Calculated properties

r2SCAN run on RuIr3 (I4/mmm), (112) surface finished: surface energy = 2.60 J/m2
r2SCAN run on hexagonal Sc5Rh2 (P63/mmc) finished: energy of formation = -0.60 eV/atom
r²SCAN+rVV10 run on orthorhombic CaAl2Se2S2 (Cccm) finished: energy of formation = -1.51 eV/atom
r2SCAN run on CaMnC (P42/nnm) finished: largest atomic moment = 2.97 μB, magnetisation = 0.00 T, size of the spin polarisation at Fermi level = 0.00 %, lead of parallel spins over the best other order = -130 meV per magnetic atom
HSE06 run on triclinic Cu7Sn4ReSe4S8 (P1) finished: calculated band gap = 0.00 eV
r2SCAN run on hexagonal Ca6AuIn2 (P-62m) finished: volume = 31.7 Å³/atom
r2SCAN run on C14 MgIr2 finished: spin polarisation of the current, negative for the minority spin = 0.00 %, lowest plasma frequency of any direction = 4.14 eV, highest plasma frequency of any direction = 4.63 eV, resistivity times mean free path = 11.1 10⁻¹⁶ Ω m², resistivity times mean free path, along the best axis = 10.9 10⁻¹⁶ Ω m², resistivity times mean free path, along the worst axis = 11.5 10⁻¹⁶ Ω m²
r2SCAN run on MnFeSi2 (P21), (10-1) surface finished: surface energy = 1.75 J/m2
a hydrogen-like model (on r²SCAN's band mass) run on tetragonal Ag3SbSe4 (I-42m), Li in an interstitial position (remark: a hydrogen-like estimate) finished: defect's donor level, below the conduction-band bottom = 0.01 eV, defect's deepest level, from the nearer band edge = 0.01 eV
the study of a defect (r²SCAN, against HSE06's band edges) run on Sn3GeO8 (Immm), interstitial F finished: defect's formation energy in mid-gap, under the growth that favours it = 2.93 eV, interstitial's formation energy in mid-gap, from its element = 0.50 eV
r²SCAN+rVV10 run on LiBeN (P21/c) finished: energy of formation = -1.02 eV/atom
r2SCAN run on Sc4SiS3 (I4/mmm), interstitial F finished: binding energy of one added F atom = 2.48 eV, volume that one added F atom takes up = 13.6 Å³, change of the cell's net moment with one F atom added = 0.00 μB
r²SCAN+rVV10, against HSE06's band edges run on tetragonal AgIn3Sb2Te2 (P-4m2), Br in an interstitial position finished: defect's donor level, below the conduction-band bottom = 0.03 eV, defect's acceptor level, above the valence-band top = 0.42 eV, defect's deepest level, from the nearer band edge = 0.03 eV
r²SCAN+rVV10 run on tetragonal Sr2ZnMoO6 (I4/m) finished: elongation of the equilibrium shape = 1.02, flatness of the equilibrium shape = 1, share of the equilibrium shape on its main form of face = 26 %, mean surface energy of the equilibrium shape = 1.23 J/m², formation energy of a 5 nm particle = -2.538 eV per atom, sphericity of the equilibrium shape = 0.96
r2SCAN run on orthorhombic Mn3Fe13 (Amm2) finished: net moment = 2.29 μB/atom
r2SCAN run on hexagonal K3Ta3O6(BO3)2 (0001) (P-62m) finished: ionization energy = 5.78 eV